## V2N (divanadium nitride) (P4_2/mnm)
PBEsol+DMFT results
maximum long-time d-shell magnetic moment in the paramagnetic phase: 0.223 Bohr magnetons
largest instantaneous d-shell moment m_inst: 1.832 Bohr magnetons
m*/m_band: 1.344